Simulation summary

With r²SCAN, we obtain for Ba4 C4 F2 Mg1 N8 (#14) a first-neighbor distance r(C–N) of 1.23 Å, a first-neighbor distance r(Mg–N) of 2.18 Å and a first-neighbor distance r(Ba–F) of 2.57 Å. Calculations on Hf1 O4 Sn1 (#119) (600 K) with r²SCAN yield a median group velocity of heat-carrying phonons along the direction of highest thermal conductivity of 2.3 km/s and a median relaxation time of heat-carrying phonons along the highest-κ direction of 6.2 ps. With r²SCAN, we obtain for CaCO3 (P321) a vib. free energy (50 K) of 101 meV atom⁻¹, a vib. free energy (100 K) of 99 meV atom⁻¹, a vib. free energy (200 K) of 89 meV atom⁻¹, a vib. free energy (298 K) of 73 meV atom⁻¹, a vib. free energy (600 K) of -6 meV atom⁻¹ and a vib. free energy (1000 K) of -161 meV atom⁻¹. Calculations on Au2SeS (Cm) (at 600 K) with r²SCAN+rVV10 yield a median group velocity of heat-carrying phonons along the direction of highest thermal conductivity of 1.5 km/s and a median relaxation time of heat-carrying phonons along the highest-κ direction of 11 ps. With r²SCAN+rVV10 and r²SCAN, we obtain for Ge1 O1 Se1 (#14) a Fröhlich polaron constant α of conduction electrons of 0.820, an electron polaron stabilization energy of 40 meV, a m*<sub>pol</sub> (electron) of 0.38 m₀, a hole polaron coupling constant (Froehlich alpha) of 2.15, an E<sub>bind</sub> of the hole polaron of 106 meV and a mean polar LO phonon energy of 47 meV. Calculations on Sr2PdF6 (Cmce) (at 300 K) with r²SCAN yield a median mean free path of heat-carrying phonons of 37 nm, a median phonon group velocity (heat-carrying modes) of 2.3 km/s and a median phonon lifetime (heat-carrying modes) of 13 ps. With r²SCAN, we obtain for Be2 S3 Zn1 (#43) a band center of the strongest IR absorption of 518 1/cm, an absolute infrared intensity of the most intense band of 451 km/mol, an infrared intensity sum of 3010 km/mol and a highest longitudinal-optic (LO) polar mode frequency of 622 1/cm. Calculations on Li1 Nd1 O4 Ti1 (#129) (300 K) with r²SCAN yield a single-grain lattice thermal conductivity κ<sub>l</sub> (a axis, 100 nm grain) of 5.0 W/m·K, a lattice thermal conductivity along the b axis within a single 100 nm grain of 5.0 W/m·K and an intragranular κ<sub>lat</sub> along the c axis (grain size 100 nm) of 3.0 W/m·K. Calculations on MoPt2 (Immm) with PBEsol with spin–orbit coupling yield a ħω_p,a of 7.5 eV, a plasma frequency along the b axis of 4.7 eV and a c-axis plasma frequency of 4.0 eV. With r²SCAN+rVV10, we obtain for antifluorite Rb2S (Fm-3m) an average on-site harmonic force constant for rubidium of 31 N/m and an average on-site harmonic force constant for sulfur of 47 N/m. Calculations on WFeSi (F-43m) with r²SCAN yield a W RMS displacement per axis at 298 K of 0.047 Å, a Fe RMS displacement per axis at 298 K of 0.048 Å and a Si RMS displacement per axis at 298 K of 0.058 Å. With r²SCAN with spin–orbit coupling, we obtain for free carriers (electrons) in As3 Ba2 Mg2 (#12) (remark: The undoped crystal's own electrons and holes change the coefficient by 10 μV/K or more up to 10¹⁸ per cm³ at 600 K and up to 10¹⁹ at 900 K, and the second set's often at heavier doping and lower temperature too. Those values hang on the gap, and on giving electrons and holes the same relaxation time. r2SCAN usually makes a gap too narrow. HSE06 gives these bands a gap of 0.89 eV) a S at carrier concentration 1e+18 cm⁻³ and T = 600 K of -465 μV/K, a S at carrier concentration 1e+19 cm⁻³ and T = 600 K of -391 μV/K, a S at carrier concentration 1e+20 cm⁻³ and T = 600 K of -196 μV/K and a S at carrier concentration 1e+21 cm⁻³ and T = 600 K of -35 μV/K.